SOGGA gives orthorhombic YGe2NbO6 (space group Amm2, no. 38) a mean electronic dielectric constant ε_∞ of 4.618 and a polarization-averaged long-wavelength refractive index of 2.149.
r2SCAN meta-GGA predicts that rhombohedral CuGePS(11-20) surface (space group R3m, no. 160) (slab thickness = 5.6 Å) has an average nearest-neighbour interatomic distance of 2.230 angstrom, a separation of the film's two opposite outermost atomic planes of 4.102 angstrom and a separation of the closest pair of atoms of 2.177 angstrom.
mTASK gives rhombohedral PbBrI (space group R-3m, no. 166) a computed widest gap in the density of states around E_F of 3.798 eV and a computed energy separation between the highest filled and lowest empty states of 3.798 eV.
HSE06 hybrid DFT predicts that neutral antisite Ag on the Se sublattice in orthorhombic SrScAgSeTe2 (space group Cmcm, no. 63) (36-atom supercell) has a computed widest gap in the density of states around E_F of 1.371 eV and a computed energy separation between the highest filled and lowest empty states of 0.000 eV.
DFT (PBEsol) gives orthorhombic MgPd6Zn5 (space group Cmmm, no. 65) an electronic DOS in a window of about ±0.4 eV centered on the Fermi energy of 0.242 states/eV per atom.
DFT (PBEsol) gives rhombohedral FePt2Au(11-20) surface (space group R-3m, no. 166) (slab thickness = 6.9 Å) a surface energy of 2.03 J m⁻².
rMS-RPBEl gives cubic Np3Se4 (space group I-43d, no. 220) an electronic DOS in a window of about ±0.4 eV centered on the Fermi energy of 2.342 states/eV per atom, a spin polarization P close to the Fermi level of 99.14 % and a maximum local spin moment of 4.096 μB.
r2SCAN meta-GGA gives the (010) surface of Ga3AlBAs5 (space group Cm) (7.7 Å film) an electron affinity χ of 4.17 eV.
r²SCAN+rVV10 gives tetragonal CrIr5(110) surface (space group P4/mmm, no. 123) (slab thickness = 7.6 Å) an electronic DOS in a window of about ±0.2 eV centered on the Fermi energy of 1.213 states/eV per atom, a spin polarization P close to the Fermi level of 10.19 % and a maximum local spin moment of 3.258 μB.
mBEEF predicts that a 2D form of monoclinic Hf3ZrS4Te4 (space group Pm, no. 6) (layer count 2) has an electronic DOS in a window of about ±0.2 eV centered on the Fermi energy of 0.105 states/eV per atom.
HSE06 hybrid DFT gives a neutral N interstitial in Ti5Si3O (space group P63/mcm) (36-atom cell, from the pure elements) (remark: doubtful: it includes the strain energy of another functional's geometry) a formation energy of 0.06 eV.
DFT-LDA predicts that hexagonal Mg3Zr (space group P6_3/mmc, no. 194) has an electronic DOS in a window of about ±0.4 eV centered on the Fermi energy of 0.690 states/eV per atom.
DFT (PBEsol) predicts that a (001) film of Au2Al (about 11 Å thick, with Zn for the outermost Au) has an electronic DOS in a window of about ±0.2 eV centered on the Fermi energy of 0.406 states/eV per atom.
SCAN+rVV10 predicts that orthorhombic Ca2LaIr(100) surface (space group Pnma, no. 62) (slab thickness = 11.3 Å) (remark: doubtful: it includes the strain energy of another functional's geometry) has a surface energy of 0.99 J m⁻².
r²SCAN+SOC predicts that a neutral Nb vacancy (site 2 of 7) in TaNb7As2P6 (space group Cm) (32-atom cell, from the pure elements) (remark: doubtful: it includes the strain energy of another functional's geometry) has a formation energy of 4.45 eV.
HSE06 hybrid DFT gives CuCdGaS3 (space group Cm) (remark: doubtful) a hole eff. mass (directional harmonic avg.) of 0.492 m_0.
HSE06 hybrid DFT gives cubic BaSrAgBi(110) surface (space group F-43m, no. 216) (slab thickness = 8.6 Å) a surface energy of 0.46 J m⁻².
HSE06 hybrid DFT predicts that a sheet of LiAlP2S6 has an electron affinity χ of 3.24 eV.
MACE-MPA-0 (machine-learned potential) predicts that cubic Ba4SO3 (space group P-43m, no. 215) has a ΔH_f of -2.34 eV per atom.
DFT (PBEsol) predicts that rhombohedral Sc4PtCu2Ga(10-10) surface (space group R-3m, no. 166) (slab thickness = 4.0 Å) has a workfunction of 3.35 eV.
DFT-LDA predicts that the (11-20) surface plane of hexagonal caesium nickel bromide (CsNiBr3) (space group P6_3/mmc, no. 194) (slab thickness = 7.4 Å) has an ionization potential of 5.15 eV.
vdW-DF2 gives tetragonal LaZnNiGe2(100) surface (space group I-4m2, no. 119) (slab thickness = 6.2 Å) (remark: doubtful: it includes the strain energy of another functional's geometry) a surface energy of 0.75 J m⁻².
PET-OMAD-S (machine-learned potential) gives rhombohedral Ca4Se3 (space group R-3m, no. 166) a cell volume per atom of 28.1 Å³/atom.
r²SCAN+SOC predicts that orthorhombic Sc6Au5Ag(010) surface (space group Cmmm, no. 65) (slab thickness = 14.3 Å) has an electronic DOS in a window of about ±0.2 eV centered on the Fermi energy of 0.801 states/eV per atom.
Experimentally, undoped GeTe (R3m) has an optical gap of 0.5 eV. HSE06 hybrid DFT gives a Fe substitutional on Ge in rhombohedral germanium(II) telluride (doped with 6.25% iron) a computed widest gap in the density of states around E_F of 0.832 eV, a computed energy separation between the highest filled and lowest empty states of 0.832 eV, a net spin magnetisation per cell of 4 μB and a maximum local spin moment of 3.634 μB.
DFT-LDA gives the (010) surface of ZrCuSn (space group Pnma) (8.6 Å film) a workfunction of 4.18 eV.
TM predicts that the neutral Ti vacancy (site 2 of 2) in tetragonal YTi3Pd12 (space group P4/mmm, no. 123) (32-atom supercell, elemental reference states) (remark: doubtful: it includes the strain energy of another functional's geometry) has a formation energy of 4.35 eV.
r2SCAN meta-GGA predicts that FeBi2F8 (space group C2/m) has a maximum local spin moment of 3.531 μB.
r2SCAN meta-GGA predicts that a neutral Pd vacancy (site 2 of 5) in ScPd14Au (space group P4/mmm) (32-atom cell) has an average nearest-neighbor outward relaxation at the defect site of -0.033 angstrom and a maximum displacement of a host atom from its unrelaxed position of 0.050 angstrom.
HSE06 hybrid DFT gives a (100) film of W2RuNi (about 8 Å thick ({110} on the underlying tetragonal axes), with Rh for the outermost Ni) an electronic DOS in a window of about ±0.2 eV centered on the Fermi energy of 0.715 states/eV per atom.
HSEsol predicts that orthorhombic Gd2SnS5 (space group Pbam, no. 55) has a computed widest gap in the density of states around E_F of 0.754 eV, a computed energy separation between the highest filled and lowest empty states of 0.754 eV and a maximum local spin moment of 7.015 μB.
DFT (PBEsol) gives neutral interstitial Li in trigonal Ba3Hf2MnO9 (space group P-3m1, no. 164) (30-atom supercell, elemental reference states) (remark: doubtful) a formation energy of 0.66 eV.